First-principles data

According to SOGGA, a Li substitutional on Cu (6-fold site) in CuFeSb (R-3m) (1 in every 8 substituted) has a density of states within about 0.4 eV of the Fermi level of 0.752 states/eV per atom, a spin polarisation near the Fermi level of -42.03 %, a net spin moment of the cell of 14.06 μB and a largest spin moment on one atom of 1.904 μB. According to BEEF-vdW, LaMnIn5 (P4/mmm) has a density of states within about 0.4 eV of the Fermi level of 0.621 states/eV per atom, a spin polarisation near the Fermi level of -27.40 % and a largest spin moment on one atom of 3.015 μB. According to GGA-PBEsol, Zr substituting for Ta (site 3 of 3) in Ta5Mo3 (C2/m) (1 in 15) has a density of states within about 0.4 eV of the Fermi level of 0.843 states/eV per atom. According to DFT-LDA, a neutral Si-on-Au antisite defect (4-fold site) in Y3Au4Si4 (Immm) (33-atom host supercell) has a density of states within about 0.4 eV of the Fermi level of 0.353 states/eV per atom. At the GGA-PBEsol level, a neutral Ru-on-Sc antisite in ScNbRuRh (F-43m) (32-atom cell) shows a density of states within about 0.4 eV of the Fermi level of 0.756 states/eV per atom. At the GGA-PBEsol level, a neutral H interstitial defect in rock-salt lanthanum antimonide (32-atom host supercell) shows a density of states within about 0.4 eV of the Fermi level of 0.286 states/eV per atom. According to GGA-PBEsol, B substituting for C (next to 6 Ti) in Ti3TaC2As2 (P3m1) (1 in 8) has a density of states within about 0.4 eV of the Fermi level of 0.463 states/eV per atom. According to HSE, Ba2YHfO6 (Fm-3m) (remark: doubtful: a missing or small moment may come from starting with too little spin, or none) has a density of states within about 0.4 eV of the Fermi level of 0.615 states/eV per atom. According to HSEsol, Y2RuCoSi2 (P-4m2) has a density of states within about 0.4 eV of the Fermi level of 0.379 states/eV per atom. According to r2SCAN+SOC, an In substitutional on Ge (site 1 of 4) in Ge3C2 (I-4m2) (In doping level: 8.33%) has a density of states within about 0.4 eV of the Fermi level of 0.081 states/eV per atom. According to HSE12, Ru6IrAg (P4/mmm) has a density of states within about 0.4 eV of the Fermi level of 0.769 states/eV per atom. At the GGA-PBEsol level, a neutral Mo vacancy (next to 4 Mo and 4 V) in V2Mo3 (R-3m) (35-atom cell) shows a density of states within about 0.4 eV of the Fermi level of 0.773 states/eV per atom. At the TM level, TaW8 (I4/mmm) shows a density of states within about 0.4 eV of the Fermi level of 0.380 states/eV per atom. According to GGA-PBEsol, a neutral Cu vacancy defect (next to 6 Al and 6 Cu) in Pt2Cu3Al2 (R3m) (28-atom host supercell) has a density of states within about 0.4 eV of the Fermi level of 0.440 states/eV per atom. At the HSE level, a Pt substitutional on Ru (4-fold site) in MgRu6As4 (P-6m2) (1 in every 18 substituted) shows a density of states within about 0.4 eV of the Fermi level of 0.349 states/eV per atom. According to AM05, a Sr substitutional on Nb in cubic niobium-tin (1 in every 24 substituted) has a density of states within about 0.4 eV of the Fermi level of 1.069 states/eV per atom. According to GGA-PBEsol, a Mo substitutional on Pt in Cu3Au-type PtNi3 (1 in every 8 substituted) has a density of states within about 0.4 eV of the Fermi level of 1.582 states/eV per atom, a spin polarisation near the Fermi level of -31.15 %, a net spin moment of the cell of 11.33 μB and a largest spin moment on one atom of 0.503 μB. At the r²SCAN level, NdIrInAl4 (P4/mmm) shows a density of states within about 0.4 eV of the Fermi level of 0.482 states/eV per atom, a spin polarisation near the Fermi level of 44.55 % and a largest spin moment on one atom of 2.775 μB. At the GGA-PBEsol level, a Fe substitutional on Co (site 2 of 2) in Co6Hf2ZrSi6 (C2/m) (1 in every 12 substituted) shows a density of states within about 0.4 eV of the Fermi level of 0.554 states/eV per atom. At the r²SCAN level, a Ga substitutional on Si (9-fold site) in ScRuSi (P-62m) (1 in every 9 substituted) shows a density of states within about 0.4 eV of the Fermi level of 0.248 states/eV per atom. According to PBEsol+D3(BJ), an Ag substitutional on Au in BaAuZn2Ge (I4mm) (1 in every 5 substituted) has a density of states within about 0.4 eV of the Fermi level of 0.392 states/eV per atom. At the r2SCAN+rVV10 level, a Cr substitutional on vanadium in Zr2TiVC4 (R3m) (1 in every 4 substituted) shows a density of states within about 0.4 eV of the Fermi level of 0.239 states/eV per atom, a spin polarisation near the Fermi level of -7.21 %, a net spin moment of the cell of 1.855 μB and a largest spin moment on one atom of 2.103 μB. According to OFR2, a Pb substitutional on Bi in Pt2BiSe3 (R-3m) (1 in every 4 substituted) has a density of states within about 0.4 eV of the Fermi level of 0.425 states/eV per atom. According to rMS-RPBEl, a neutral Pd-on-La antisite in La2Pd3InSi4 (P-4m2) (30-atom cell) has a density of states within about 0.4 eV of the Fermi level of 0.363 states/eV per atom. At the HSE level, a neutral La vacancy (14-fold site) in Mg3La4Ag (P4/mmm) (32-atom cell) shows a density of states within about 0.4 eV of the Fermi level of 0.815 states/eV per atom. According to optB88-vdW, TiGa3O6 (R3) has a density of states within about 0.4 eV of the Fermi level of 0.339 states/eV per atom, a spin polarisation near the Fermi level of 91.73 % and a largest spin moment on one atom of 0.806 μB. According to WC, a neutral As-on-Sn antisite defect in tin arsenide (I4mm) (32-atom host supercell) has a density of states within about 0.4 eV of the Fermi level of 0.306 states/eV per atom. At the HSE12s level, a neutral Sc vacancy defect (next to 2 Al, 6 Mg and 6 Sc) in Mg5Sc6Al (Cmmm) (36-atom host supercell) shows a density of states within about 0.4 eV of the Fermi level of 0.747 states/eV per atom. According to DFT-LDA, Y2Au2Zn2Hg (C2/m) has a density of states within about 0.4 eV of the Fermi level of 0.548 states/eV per atom. At the r²SCAN level, a Ru substitutional on Ge in hexagonal Fe3Ge (1 in every 6 substituted) shows a density of states within about 0.4 eV of the Fermi level of 0.679 states/eV per atom, a spin polarisation near the Fermi level of -34.69 %, a net spin moment of the cell of 47.64 μB and a largest spin moment on one atom of 2.736 μB. At the r²SCAN level, a Zn substitutional on Ga in VGa2Al8 (P-1) (1 in every 6 substituted) shows a density of states within about 0.4 eV of the Fermi level of 0.396 states/eV per atom. According to GGA-PBEsol, a Cd substitutional on In (6-fold site) in In3S4 (I4_1/amd) (1 in every 12 substituted) has a density of states within about 0.4 eV of the Fermi level of 0.277 states/eV per atom.